{"formula": "Ga3B4N4P3", "sg": "R3m, rhombohedral", "case": "at p = 4.5 GPa", "xc": "r2SCAN+rVV10", "lattice constant a [Å]": 2.949, "lattice constant c [Å]": 60.38, "density [g/cm³]": 4.397, "mean distance to the nearest neighbour [Å]": 1.798, "shortest distance from P to its first shell of neighbours [Å]": 1.848, "longest distance from P to its first shell of neighbours [Å]": 1.951}
{"formula": "AlSb", "xc": "DFT-PBEsol", "theoretical band gap [eV]": 1.14, "measured": "band gap = 1.58 eV (indirect)"}
{"formula": "YRu2BP", "sg": "Cmcm", "xc": "AM05", "density of states within about 0.2 eV of the Fermi level [states/eV per atom]": 0.479}
{"formula": "Al4PtIr3", "sg": "P2/m, monoclinic", "xc": "DFT-r2SCAN", "mean distance from the Pt site to its 12 nearest neighbours [Å]": 2.767}
{"formula": "Sn2CoLa6", "sg": "P-62m, hexagonal", "case": "+0.75% isotropic strain within the (0001) plane", "xc": "v2-sregTM", "density of states within about 0.2 eV of the Fermi level [states/eV per atom]": 1.376}
{"formula": "InCuPd2", "sg": "Fm-3m, cubic", "xc": "BEEF-vdW", "volume [Å³ per atom]": 16.2}
{"formula": "ZnMn3SeTe3", "sg": "P3m1, trigonal", "xc": "DFT-PBEsol", "net magnetic moment [μB per atom]": 1.85}
{"formula": "Ag4Co", "sg": "Ibam", "xc": "DFT-HSE06", "net magnetic moment [μB per atom]": 0.43}